DFT results

Ti2AlC MAX phase (space group P63/mmc), Co substituting for Ti, 1 in 16 / r2SCAN+rVV10 / density of states N(E) averaged over approximately E$_F$ ± 0.4 eV: 0.475 states/eV per atom